With vdW-DF2, we obtain for WMo2 (space group Fmmm) (on the lattice of NbMo2) a minimum optical phonon frequency ω_min at the Γ point (imaginary modes negative) of 112.6 cm-1. With DFT-r2SCAN, we obtain for tetragonal In2SnS (space group #122) (-0.75% biaxial strain in the (001) plane) a minimum optical phonon frequency ω_min at the Γ point (imaginary modes negative) of 41.90 cm-1. With DFT-r2SCAN, we obtain for orthorhombic Sr2CoIrIn4 (space group #38) a minimum optical phonon frequency ω_min at the Γ point (imaginary modes negative) of 72.07 cm-1. Calculations on Zn6S5Te (space group Cm) (+1% uniaxial strain along [010]) with PET-OMat-S (machine-learned potential) yield a minimum optical phonon frequency ω_min at the Γ point (imaginary modes negative) of 44.61 cm-1. With PET-OMat-S (machine-learned potential), we obtain for tetragonal CaPdPtGa2 (space group #119) a minimum optical phonon frequency ω_min at the Γ point (imaginary modes negative) of 96.07 cm-1. With WC, we obtain for tetragonal BaAgC2 (space group #123) a minimum optical phonon frequency ω_min at the Γ point (imaginary modes negative) of -238.9 cm-1. Calculations on trigonal MgCd3Hg2S6 (space group #156) (-0.8% uniaxial strain along [11-20]) with DFT-PBEsol yield a minimum optical phonon frequency ω_min at the Γ point (imaginary modes negative) of 21.42 cm-1. Calculations on tetragonal MgIn2GeN4 (space group #121) (on the lattice of MgIn2SnN4) with HSE12 yield a minimum optical phonon frequency ω_min at the Γ point (imaginary modes negative) of 140.2 cm-1. Calculations on monoclinic BeMg3SeTeS2 (space group #8) (+1.6% uniaxial strain along [010]) with DFT-r2SCAN yield a minimum optical phonon frequency ω_min at the Γ point (imaginary modes negative) of 65.36 cm-1, an average ε∞ of 4.579 and a mean long-wavelength refractive index of 2.140. With DFT-PBEsol, we obtain for monoclinic Zn5NiO6 (space group #12) (+3% shear strain between [100] and [010]) a minimum optical phonon frequency ω_min at the Γ point (imaginary modes negative) of 132.2 cm-1. Calculations on tetragonal copper zinc tin sulfide (space group #82) (+1.2% biaxial strain in the (001) plane) with DFT-r2SCAN yield a minimum optical phonon frequency ω_min at the Γ point (imaginary modes negative) of 76.38 cm-1, a direction-averaged lattice contribution to the thermal conductivity at 300 K of 8.363 W/(m·K), a lattice thermal conductivity perpendicular to the c axis at 300 K of 8.384 W/(m·K), a lattice thermal conductivity κL along c at 300 K of 8.321 W/(m·K) and an orientation-averaged phonon thermal conductivity at 300 K for isotopically pure material of 8.437 W/(m·K). Measurements on unstrained Cu2ZnSnS4 (I-4) find a thermal conductivity of 4.72 W/(m K) (300 K). With rVV10, we obtain for tetragonal Nb2S (space group #129) (+3% uniaxial strain along [110]) a minimum optical phonon frequency ω_min at the Γ point (imaginary modes negative) of 57.00 cm-1. With DFT-PBEsol, we obtain for monoclinic InGa2AsSb2 (space group #8) a minimum optical phonon frequency ω_min at the Γ point (imaginary modes negative) of 43.91 cm-1, a direction-averaged lattice contribution to the thermal conductivity at 300 K of 10.89 W/(m·K) and an orientation-averaged phonon thermal conductivity at 300 K for isotopically pure material of 10.97 W/(m·K). With DFT-PBEsol, we obtain for tetragonal CdZnSnSe4 (space group #82) (+1% biaxial strain in the (001) plane) a minimum optical phonon frequency ω_min at the Γ point (imaginary modes negative) of 56.97 cm-1. Calculations on triclinic MgCdSn2P2As2 (space group #1) (+1.5% uniaxial strain along [100]) with DFT-r2SCAN yield a minimum optical phonon frequency ω_min at the Γ point (imaginary modes negative) of 61.79 cm-1. With DFT-PBEsol, we obtain for rhombohedral Ga3Al2N4P (space group #160) (-0.5% biaxial strain in the (10-10) plane) a minimum optical phonon frequency ω_min at the Γ point (imaginary modes negative) of 62.71 cm-1.